First-principles data

At the PET-MAD-S 1.6 (machine-learned potential) level, a neutral Te-site vacancy (V(Te)) (6-fold site) in a sheet of GeIn2Te4 (28-atom supercell, referenced to the pure elements) (remark: doubtful: the cell's symmetry or starting geometry may have kept it from a lower structure) shows a formation energy of 1.03 eV. According to SevenNet-l3i5 (machine-learned potential), neutral S on the Se site (S(Se)) (site 1 of 2) in S3Se2Zn5 (Cm) (30-atom supercell, referenced to the pure elements) has a formation energy of -0.24 eV. At the PET-OMat-S (machine-learned potential) level, a neutral Ga vacancy in a sheet of GaTe (36-atom cell, Te-rich) shows a formation energy of 1.06 eV. According to PBE+D3(BJ), a neutral As-site vacancy (V(As)) (site 4 of 6) in As6B5Ga (Cm) (36-atom supercell, referenced to the pure elements) (remark: doubtful: it includes the strain energy of another functional's geometry) has a formation energy of 5.20 eV. At the LDA level, a neutral Li interstitial (Li(i)) in Hf3O8Zr (I-42m) (24-atom supercell, referenced to the pure elements) (remark: doubtful: it includes the strain energy of another functional's geometry) shows a formation energy of 1.48 eV. At the PBEsol level, a neutral Al-site vacancy (V(Al)) (6-fold site) in alumina (Al2O3) (R3m) (supercell of 35 atoms, under aluminum-rich conditions) (remark: doubtful: it includes the strain energy of another functional's geometry) shows a formation energy of 11.37 eV. According to r²SCAN, neutral Ga on the Sb site (Ga(Sb)) in zinc-blende gallium antimonide (supercell of 32 atoms, under gallium-rich conditions) (remark: doubtful: it includes the strain energy of another functional's geometry) has a formation energy of 1.07 eV. At the PBE+D3(BJ) level, a neutral Se vacancy (site 3 of 4) in WSSe (Pm) (24-atom cell, from the pure elements) shows a formation energy of 3.03 eV.